DFT results

- AlPtRhHf (I-4m2): r²SCAN worst-axis resistivity scaling figure of merit ρ0 × λ 57.1 ×10⁻¹⁶ Ω m²